First-principles data

When the (123) surface of Zr6MnZn5 (space group Immm) (no spin) is calculated with r2SCAN meta-GGA, the vacuum work function is 4.09 eV.